{"compound": "A15 Mo3Ga(100) surface", "space_group": "Pm-3n, #223", "system": "outermost layer Mo2Ga, subsurface Mo and, on the other side, outermost layer Mo, subsurface Mo2Ga", "method": "DFT-r2SCAN", "mean surface energy [J/m²]": 2.84, "mean tensile surface stress averaged over directions [N/m]": 2.7}